DFT results

When an F atom (bonded to 3 Ta of the surface; one of 5 alike) of reacted SF6 (split into FS (on Ta) and 5 × F (on Ta)) on clean Ta(110) (surface coverage 0.81 nm⁻²) is calculated with PBEsol ΔSCF on r2SCAN+rVV10 geometries (remark: its lab check passed, but had no case like this; other products may be lower), the binding energy of the F 1s photoemission line (zero at the Fermi level, calibrated using one measured line) is 685.56 eV.
When the Sn-N pair (Sn_Ga–N_i) in wurtzite GaN in P63mc (lowest-energy structure taken separately for each charge) is calculated with hybrid DFT (HSE06) (remark: the pair may not be bound; not checked against measurements), the (+/2+) double donor level above the valence band is 1.31 eV, the pressure coefficient of the (+2/+1) charge transition level with respect to the valence band edge is -9 meV/GPa and the linear pressure coefficient of E_CBM − ε(+2/+1) is 48 meV/GPa.
When Hf on Al's site next to Sc on Al's site in wurtzite AlN in P63mc (charge -1, spin 1, about Cs symmetry, nucleus: Hf with 5 N at 2.05 to 2.79 Å, part of the defect and with the most spin) is calculated with DD-PBE0 on HSE06 geometries, the Voronoi atomic spin population ρ is 0.654 electrons.
We ran HSE06-D3(BJ)//r2SCAN+rVV10 with a ωB97M-V cluster correction on the reaction Si3H8(g) → Si3H7* + H* (dissociative adsorption) at the two atoms of one dimer (bare Ge and bare Ge) on otherwise H-terminated Ge(001)-(2×1) (cell cross-section 2.56 nm² parallel to the surface) (remark: not checked against measurements) and found that its pre-reaction adsorption energy, negative when bound is -0.77 eV and its reaction energy relative to the separated reactants is -2.15 eV.